When LiScO2 [#141] is calculated with NEVPT2, the Cr³⁺ ⁴T2 band energy is 2.011 eV and the Cr³⁺ ⁴T1(F) band energy is 3.03 eV.